OH-terminated amorphous SiO$_2$ (4.1 OH nm⁻²), band of the Si-O stretch of OH bonded to Si (mixed with the bend of OH bonded to Si; wag of SiH2 bonded to two O; the lower in wavenumber of 2 such; one mode per cell) at the reacting site after the step O-H* + O-SiH3* → (O)2SiH2* + H2 (earlier: SiH3(NiPr2) binds at O-H and loses NiPr2 as HNiPr2), supercell cross-section 1.5 nm² by PBEsol (remark: one small patch, and a learned potential made the glass; the product may have lower forms) -> average bond length for the stretching mode 1.614 Å